First-principles data

Compound, Case, Theory, Remark, Binding energy offset of the aluminum 2p3/2 photoemission peak from the substrate's own peak [eV], Initial-state component of the Al 2p3/2 binding energy shift with respect to the substrate line [eV]
"AlN(0001), with three F for every four top Al atoms", "surface Al atom (bonded to 3 N, and to C of the adsorbate; 1.7 Å below the adsorbate-free surface's top heavy atom; Al-N 1.88 Å, Al-adsorbate C 2.13 Å) beside intact adsorbed GaMe3, coverage 1.00 per nm²", r2SCAN ΔSCF on r2SCAN+rVV10 geometries, "its lab check passed, but had no case like this; the slab has an unscreened polarization field; the slab's own field lowers the top's lines by roughly 0.55 eV against the substrate's; at best metastable, as a reacted form is lower; a bond of the surface opens", 0.36, 0.25